When monoclinic ordered GaTe0.25Se0.25S0.5 (Cm) (under biaxial strain of +2% in the (100) plane, other dimensions fixed) is calculated with rVV10, the frequency of the lowest Γ-point optical mode (negative values denote imaginary frequencies) is 55.17 1/cm. When 1T-TaSe2 (-1.6% [11-20] uniaxial strain) is calculated with rev-vdW-DF2, the frequency of the lowest Γ-point optical mode (negative values denote imaginary frequencies) is 150.9 1/cm. We ran MACE-MPA-0 (machine-learned potential) on B2 MnPd (Pm-3m) (+1.8% shear strain between [110] and [001]) (remark: not the ground state) and found that its frequency of the lowest Γ-point optical mode (negative values denote imaginary frequencies) is 175.7 1/cm. We ran HSE06+D3(BJ) on InSbS3 (Cmc21) (+2.4% uniaxial strain along [010]) and found that its frequency of the lowest Γ-point optical mode (negative values denote imaginary frequencies) is 33.28 1/cm.